1. clean Ge(100)-p(2×2) surface with asymmetric dimers, surface Ge atom (bonded to 3 Ge, and to S of the adsorbate; 0.5 Å below the adsorbate-free surface's top heavy atom) beside the adsorbed product of the step H2S → SH* + H* (H2S dissociates at a bond to H), adsorption density 0.78 nm⁻²: r²SCAN on r²SCAN+rVV10 geometries (remark: the product may have lower forms) Bader charge of Ge (ground state) 0.34 e, Bader charge of Ge (with the core hole, counting its charge) 0.03 e